{"compound": "Ca-Mg-Al compound Ca6Mg5Al", "space_group": "Immm, no. 71", "method": "r2SCAN", "C44 [GPa]": 32.2, "C55 [GPa]": 7.6, "C66 [GPa]": 32.0}